Computed values

Calculations on a shorted capacitor of polar (Pca21) Hf0.5Zr0.5O2 (001) between Mo(110) electrodes (8 cation planes thick, ordered alloy, bcc Mo strained to fit the film, abrupt single-domain model, polarization counted from cubic fluorite, with 1 O added for each outermost cation at its top interface, polarized away from the top interface, at the interface that the polarization points away from) with r2SCAN+rVV10 (remark: not checked against measurements) yield a number of contacts per unit area between film O and electrode Mo atoms of 36.6 per nm², a shortest O(film)–Mo(electrode) distance of 1.97 Å, a mean contact distance d(O_film–Mo_electrode) of 2.13 Å, a number of contacts per unit area between film Hf and electrode Mo atoms of 8.8 per nm², a shortest Hf(film)–Mo(electrode) distance of 3.09 Å and a mean contact distance d(Hf_film–Mo_electrode) of 3.49 Å.